Computed values

ZnTiO3 (Pna21) by MACE-MPA-0 (machine-learned potential) -> shear modulus (Hill average) 65.59 GPa, Young's modulus (Hill average) 170.0 GPa, Poisson's ratio (Hill average) 0.296, longitudinal speed of sound in a polycrystal 6.623 km/s, transverse speed of sound in a polycrystal 3.567 km/s, elastic Debye temperature 543.4 K
In₃Ga₂AsSb₄ (R3m) by PET-OMat-S (machine-learned potential) -> shear modulus (Hill average) 21.43 GPa, Young's modulus (Hill average) 54.65 GPa, elastic constant C11 72.38 GPa, elastic constant C12 27.07 GPa, elastic constant C13 20.88 GPa, elastic constant C33 82.02 GPa